Computed values

formula, symmetry, theory, result
HfSnSe₄, #10, r2SCAN+rVV10, Hf 5d electron count per atom (filled states) 2.5; Sn 5s electron count per atom (filled states) 1.3; occupied Sn 5s band centre relative to E_F -7.75 eV; Sn 5p electron count per atom (filled states) 2.0; Se 4p electron count per atom (filled states) 4.5; occupied Se 4p band centre relative to E_F -2.25 eV
La₂IrZn₃Ga₄, #115, DFT-r2SCAN, La 5d electron count per atom (filled states) 2.3; occupied La 5d band centre relative to E_F -2.36 eV; La 4f electron count per atom (filled states) 0.2; occupied La 4f band centre relative to E_F -1.65 eV; Ir 5d electron count per atom (filled states) 8.1; occupied Ir 5d band centre relative to E_F -2.48 eV